[derived from HSE06, and from the study of doping limits (r²SCAN+rVV10, against HSE06's band edges)] alpha-tin selenide: separation of the n-type and p-type Fermi-level pinning energies = 1.41 eV